MACE-MPA-0 (machine-learned potential) gives monoclinic Ga₃In₂N₆Sc (Cm) an energy of formation of -0.48 eV/atom.

DFT (LDA) predicts that monoclinic AsGa₄In₂Sb₅ (Pm) (remark: doubtful: it includes the strain energy of another functional's geometry) has an energy of formation of -0.10 eV/atom.

WC gives orthorhombic TaW (Cmmm) (remark: doubtful: it includes the strain energy of another functional's geometry) an energy of formation of -0.05 eV/atom.

DFT-PBE gives monoclinic CdMg₂O₆Zn₃ (Pm) an energy of formation of -1.69 eV/atom.

revTPSS predicts that YSc4N5 (I4/m) (remark: doubtful: it includes the strain energy of another functional's geometry) has an energy of formation of -1.93 eV/atom.

PET-OMAD-S (machine-learned potential) predicts that hexagonal C₂MoSi (P6₃mc) has an energy of formation of 0.27 eV/atom.

DFT (LDA) predicts that a sheet of TlI (Cmcm) (1 layer) has an energy of formation of -0.81 eV/atom.

DFT-PBEsol predicts that orthorhombic GaIn₂P₃ (Imm2) has an energy of formation of -0.26 eV/atom.

PET-MAD-S 1.6 (machine-learned potential) gives monoclinic S₄SnTi (P2/m) (remark: doubtful: it includes the strain energy of another functional's geometry) an energy of formation of -0.98 eV/atom.

DFT-PBEsol predicts that tetragonal Ge₂N₄Si (I-42d) has an energy of formation of -0.45 eV/atom.

PET-MAD-S 1.6 (machine-learned potential) predicts that Sc3CuRu2 (P-3m1) has an energy of formation of -0.56 eV/atom.

r²SCAN+D4 gives an atomically thin sheet of monoclinic Bi₂Sb₂Se₃Te₃ (C2/m) (1 layer thick) an energy of formation of -0.23 eV/atom.

DFT-PBEsol gives trigonal C₃GeSi₃Sn (P3m1) an energy of formation of 0.38 eV/atom.

SCAN gives orthorhombic Co₄HfSi₄Zr (Cmmm) (remark: doubtful: it includes the strain energy of another functional's geometry) an energy of formation of -0.77 eV/atom.

DFT-PBEsol predicts that spinel Fe₂MnO₄ (remark: not the ground state; doubtful) has an energy of formation of -1.34 eV/atom. Measurements on it find a formation enthalpy of -1226.3 kJ/mol (298 K).

r²SCAN+rVV10 predicts that orthorhombic GeSi₃W₂ (Amm2) (remark: doubtful: it includes the strain energy of another functional's geometry) has an energy of formation of -0.20 eV/atom.

DFT (LDA) predicts that an atomically thin sheet of 1T-NbSe₂ (P-3m1) (1 layer thick) (remark: doubtful: it includes the strain energy of another functional's geometry) has an energy of formation of -0.79 eV/atom.

DFT-PBEsol predicts that VNbCN (P3m1) (remark: doubtful: it includes the strain energy of another functional's geometry) has an energy of formation of -0.87 eV/atom.

DFT (LDA) predicts that orthorhombic Cu₂GeSe₃ (remark: doubtful: it includes the strain energy of another functional's geometry) has an energy of formation of -0.20 eV/atom. When it is measured, the formation enthalpy is -173.9 kJ/mol (298 K, EMF).

DFT-PBEsol gives B1 CsF an energy of formation of -2.66 eV/atom. Experiment gives it a formation enthalpy of -554.7 kJ/mol (B1, 298.15 K).

DFT-PBE predicts that tetragonal InLiO (P4/mmm) has an energy of formation of -1.09 eV/atom.

DFT-PBEsol gives triclinic BrCl₅H₄K₂O₂ (P1) an energy of formation of -1.09 eV/atom.

PBE+D3(BJ) gives monoclinic NbTe₈W₃ (Pm) an energy of formation of -0.17 eV/atom.

PBE+D3(BJ) gives monoclinic Se₁₀Sn₃Ti₂ (C2/m) an energy of formation of -0.61 eV/atom.